TlSmW2O8 in C2/c by GW (G₀W₀@r2SCAN) (remark: 4f levels left out) → calculated direct band gap 5.37 eV, Z_VBM 0.79, Z(CBM) 0.80, calculated E_g (with SOC) 5.20 eV, calculated lowest direct energy gap with spin–orbit effects 5.30 eV
CsErHgS3 in Cmcm by HSE06 hybrid DFT (remark: 4f levels left out) → calculated direct band gap 3.06 eV, calculated E_g (with SOC) 3.04 eV, calculated lowest direct energy gap with spin–orbit effects 3.04 eV
K2LiGaSb2 in Ibam by HSE06 hybrid DFT → calculated direct band gap 0.96 eV, calculated E_g (with SOC) 0.77 eV, calculated lowest direct energy gap with spin–orbit effects 0.79 eV
Ac3Tc2O10 in C2/m by r2SCAN meta-GGA → calculated direct band gap 0.49 eV, calculated E_g (with SOC) 0.42 eV
MgCuH3 in Ama2 by HSE06 hybrid DFT → calculated direct band gap 3.16 eV, calculated E_g (with SOC) 2.10 eV
cesium cyclopentadienide in Pnma by HSE06 hybrid DFT → calculated direct band gap 5.06 eV, calculated E_g (with SOC) 5.04 eV
Rb2Sn2SbP in P3m1 by HSE06 hybrid DFT → calculated direct band gap 0.62 eV, calculated E_g (with SOC) 0.36 eV, calculated lowest direct energy gap with spin–orbit effects 0.36 eV
LiTl2CrCl6 in P-3m1 by HSE06 hybrid DFT → calculated direct band gap 3.86 eV, calculated E_g (with SOC) 3.84 eV